DFT results

Within GGA-PBEsol, an O(i)^{0} center in monoclinic BaMg2Sb2 (space group C2/c, no. 15) (40-atom cell, from the pure elements) is found to have a formation energy of -2.74 eV.

A Li(Hg) center (next to 2 Se and 2 Te) in monoclinic Cd2Hg4Se3Te3 (space group Cm, no. 8) (1 in 12) was studied in r2SCAN+SOC (remark: doubtful: it includes the strain energy of another functional's geometry), where its substitution energy equals -1.16 eV.